Simulation summary

Crystal & Space group & Case & Theory & Remark & Electron effective mass [m_e] \\
\hline
Pb$_2$Mg$_2$SSe$_3$ & #156 & same cell size and shape as Pb$_2$Cd$_2$SSe$_3$ & GLLB-SC & - & 0.52 \\
SrPbH2O2ClBr & P3m1 & +0.8% uniaxial strain along [11-20] & LDA & - & 0.44 \\
Cd2Zn3STe4 & R3m & - & r²SCAN & - & 0.13 \\
W$_2$Mo$_2$Se$_3$Te$_5$ & #156 & - & r²SCAN+rVV10 & doubtful & 0.83 \\
COS & #160 & biaxially strained by +1% in the (10$\bar{1}$0) plane & HSE06+D3 & - & 1.49 \\
C$_7$H$_{11}$NO$_4$ & #4 & - & HSE06+D3(BJ) & doubtful & 3.23 \\
LaGdO$_3$ & #13 & - & HISS & - & 1.02 \\
C$_{10}$H$_5$ClO$_3$ & #2 & P = 6 GPa & rVV10 & - & 2.60 \\
Pb5S2SeTe2 & I4mm & - & r²SCAN & - & 0.98 \\
Pb3Nb2O8 & R-3m & - & GGA-PBEsol & - & 1.43 \\
Pb$_2$SnTi$_3$O$_9$ & #65 & - & LDA & doubtful & 0.61 \\
CsKGe2H6 & Pm & - & r²SCAN & - & 0.65 \\
Cs2NbO3F & I4mm & on the lattice of Rb2NbO3F & vdW-DF2 & doubtful & 0.47 \\
AlBN$_2$ & #25 & P = 8 GPa & LDA & - & 0.57 \\
CdZrSi$_2$O$_7$ & #5 & - & MS2 & - & 0.53 \\
Mg$_4$HgS$_2$Te$_3$ & #8 & - & r²SCAN & - & 0.24 \\